single Mo adatom on a 1-ML pseudomorphic Ru overlayer on Rh(111)
functional: transition-state theory on RPBE with PBEsol's prefactor
remark: not checked against measurements; the added element's arrangement is assumed
jump rate per path along the easiest diffusion direction at 25 °C: 55000 s⁻¹
jump rate per path along the easiest diffusion direction at 100 °C: 1.9e+06 s⁻¹
jump rate per path along the easiest diffusion direction at 250 °C: 1.1e+08 s⁻¹
jump rate per path along the easiest diffusion direction at 400 °C: 1e+09 s⁻¹

Cu monomer on Co(0001) with a quarter of the first-layer atoms replaced by Bi
functional: transition-state theory on RPBE
remark: not checked against measurements; the adatom is metastable, as it's lower once it enters or rearranges the surface; the added element's arrangement is assumed
jump rate per path along the easiest diffusion direction at 25 °C: 180000 s⁻¹
jump rate per path along the easiest diffusion direction at 100 °C: 4.6e+06 s⁻¹
jump rate per path along the easiest diffusion direction at 250 °C: 1.9e+08 s⁻¹
jump rate per path along the easiest diffusion direction at 400 °C: 1.5e+09 s⁻¹

individual Cu adatom on Ir(111) in the presence of 0.25 ML of coadsorbed S
functional: transition-state theory on PBEsol with r²SCAN+rVV10's prefactor
remark: not checked against measurements; the added element's arrangement is assumed
jump rate per path along the easiest diffusion direction at 25 °C: 2.1e+07 s⁻¹
jump rate per path along the easiest diffusion direction at 100 °C: 2e+08 s⁻¹
jump rate per path along the easiest diffusion direction at 250 °C: 2.6e+09 s⁻¹
jump rate per path along the easiest diffusion direction at 400 °C: 1.1e+10 s⁻¹

a single W adatom on Mo(110) with Si in a quarter of its top layer
functional: transition-state theory on RPBE with r²SCAN+rVV10's prefactor
remark: not checked against measurements; the added element's arrangement is assumed
jump rate per path along the easiest diffusion direction at 25 °C: 0.00011 s⁻¹
jump rate per path along the easiest diffusion direction at 100 °C: 0.22 s⁻¹
jump rate per path along the easiest diffusion direction at 250 °C: 1300 s⁻¹
jump rate per path along the easiest diffusion direction at 400 °C: 160000 s⁻¹

isolated Cu adatom on Cu(111) with in-surface Ru at a concentration of 1/4 ML
functional: transition-state theory on RPBE with PBEsol's prefactor
remark: not checked against measurements; the slab's magnetism may be an artefact; the added element's arrangement is assumed; only a scale, as the barrier is under 3 kT
jump rate per path along the easiest diffusion direction at 400 °C: 1.4e+11 s⁻¹

single Cu adatom on a 1-ML pseudomorphic W overlayer on Ta(110)
functional: transition-state theory on RPBE with r²SCAN+rVV10's prefactor
remark: not checked against measurements; the added element's arrangement is assumed
jump rate per path along the easiest diffusion direction at 25 °C: 2.2e+07 s⁻¹
jump rate per path along the easiest diffusion direction at 100 °C: 2.1e+08 s⁻¹
jump rate per path along the easiest diffusion direction at 250 °C: 2.8e+09 s⁻¹
jump rate per path along the easiest diffusion direction at 400 °C: 1.2e+10 s⁻¹

lone Ti ad-atom on Pt(111)
functional: transition-state theory on r²SCAN+rVV10
remark: this method missed its lab check on barriers; the program warned about an electronic state
jump rate per path along the easiest diffusion direction at 25 °C: 3.1e+08 s⁻¹
jump rate per path along the easiest diffusion direction at 100 °C: 2.1e+09 s⁻¹
jump rate per path along the easiest diffusion direction at 250 °C: 1.8e+10 s⁻¹
jump rate per path along the easiest diffusion direction at 400 °C: 6.1e+10 s⁻¹

isolated Ru adatom on Ru(0001) with in-surface Mg at a concentration of 1/4 ML
functional: transition-state theory on PBEsol
remark: not checked against measurements; the added element's arrangement is assumed
jump rate per path along the easiest diffusion direction at 25 °C: 1.3e-20 s⁻¹
jump rate per path along the easiest diffusion direction at 100 °C: 4.3e-14 s⁻¹
jump rate per path along the easiest diffusion direction at 250 °C: 1.2e-06 s⁻¹
jump rate per path along the easiest diffusion direction at 400 °C: 0.017 s⁻¹